1. monoclinic Hf2PdSi2 (C2/m), at the lattice parameters of Hf2CoSi2: vdW-DF-cx DOS within ~0.2 eV of E_F 0.396 states/eV per atom
2. tetragonal NbCo4Ru5 (P4/mmm): r2SCAN (remark: doubtful: it includes the strain energy of another functional's geometry) E_f 0.22 eV/atom
3. Li5PSe (P4/mmm): LDA cell volume per atom 14.4 Å3/atom
4. tetragonal Ti4VIn3 (I4/mmm): MN15-L DOS within ~0.2 eV of E_F 0.539 states/eV per atom
5. tetragonal HfW2N (P4/nmm), at the lattice parameters of HfTa2N: r2SCAN incompressibility 201 GPa
6. orthorhombic Li5PS4Cl2 (Amm2), uniaxially strained by -4.5% along [010]: PET-OMAD-S (machine-learned potential) cell volume per atom 17.7 Å3/atom
7. beta-cristobalite SiO2 (I-42d), +1.2% biaxial strain in the (100) plane: PBEsol m_e* 0.55 m0; vs lab value: SiO2 (amorphous): electron mass = 0.5 m_e (film, tunnelling effective mass, thermally grown thin oxide, Fowler-Nordheim tunnelling)
8. tetragonal Ni9GeSb2 (P4/mmm), [001] axis strained by -3%, remaining dimensions unchanged: PET-OMat-S (machine-learned potential) strain energy per atom 9.070 meV per atom, stress along the uniaxial loading direction (positive for tension) -8.066 GPa
9. monoclinic HfZr2STe5 (Cm), under biaxial strain of +1% in the (001) plane: r2SCAN+rVV10 DOS within ~0.2 eV of E_F 0.165 states/eV per atom
10. CoSi2 (Pnnm): RPA@r2SCAN E_f -0.07 eV/atom; vs lab value: CoSi2 (Fm-3m): formation enthalpy = -102.9 kJ/mol
11. cubic Sn3CdS4 (Pm-3m), at the lattice parameters of Sn3ZnS4: r2SCAN Poisson's ratio (Voigt–Reuss–Hill average) 0.309, polycrystalline longitudinal elastic wave velocity v_l 4.622 km/s, polycrystalline shear wave velocity 2.428 km/s, Debye characteristic temperature from elastic data 286.8 K
12. MgTiN2 (P3m1): PBEsol softest optical mode frequency at q = 0 (negative if unstable) 128.7 cm^-1
13. monoclinic IrSb3Se3S5 (Cm): r2SCAN+rVV10 E_f -0.32 eV/atom
14. Ta2Ag9Ni (I4/mmm), I4/mmm order with 56% unlike pairs: MACE-MPA-0 (machine-learned potential) energy per atom referenced to the P4/mmm atomic arrangement -124.3 meV per atom
15. CuAg3Au3In5 (P3m1): PET-OMat-S (machine-learned potential) softest optical mode frequency at q = 0 (negative if unstable) 21.13 cm^-1
16. monoclinic Hf8Ir4As3P (Cm): PET-OMat-S (machine-learned potential) E_f -0.95 eV/atom
17. rhombohedral Sc4CoAg2Ga (R-3m): r2SCAN cell volume per atom 18.4 Å3/atom
18. rhombohedral AuMg5Ga4 (R-3m): PET-MAD-S 1.6 (machine-learned potential) E_f -0.15 eV/atom
19. C2H8FNOGe (P-1), at 4.5 GPa: rev-vdW-DF2 calculated smallest valence-to-conduction band gap at the same k-point 4.652 eV
20. Ti2V2C3 (R3m): MS0 (remark: doubtful: the average over energy may be far from the value at the Fermi level itself, and can even change the other way) DOS within ~0.2 eV of E_F 0.385 states/eV per atom
21. monoclinic Ba2GeSe4 (P21/m), +3% biaxial (100) strain at constant perpendicular cell length: r2SCAN harmonic mean of the directional hole effective masses 0.630 m0, mean in-plane normal stress in the tension-positive convention 1.734 GPa
22. tetragonal ZrCoAs (P4/nmm): RPA@r2SCAN E_f -0.22 eV/atom
23. tetragonal LaIr2GaSi (I4mm): PBEsol E_f -0.92 eV/atom
24. rhombohedral MgH12TeO9 (R3): DD-RSH-CAM calculated smallest valence-to-conduction band gap at the same k-point 7.808 eV
25. orthorhombic Cu2SiSe2Te (Imm2): PET-OMat-S (machine-learned potential) (remark: without LO-TO splitting) highest optical phonon frequency at Γ 391 cm^-1
26. HgO (P63mc): RPA@r2SCAN (remark: doubtful: it includes the strain energy of another functional's geometry) E_f -0.26 eV/atom; vs lab value: HgO (red, Pnma): formation enthalpy = -91 kJ/mol (298 K)
27. orthorhombic Co2Au3In2Bi (Pmm2), pressurized to 12 GPa: LDA magnetization M 0.16 μB/atom
28. tetragonal Ta4Mn (I4/m), at the lattice parameters of Ta4Mo: PBEsol DOS within ~0.2 eV of E_F 0.928 states/eV per atom
29. Th4N2Sb2SO (C222): PBEsol calculated band gap 0.19 eV
30. SrCd6ZnAg3 (Amm2), at 4 GPa: HSE06 cell volume per atom 21.3 Å3/atom
31. monoclinic Ge3Si3N8 (C2): GW (G₀W₀@r2SCAN) calculated band gap 4.98 eV
32. orthorhombic Ir2Sn (Pnma): PBEsol Debye characteristic temperature from elastic data 293.2 K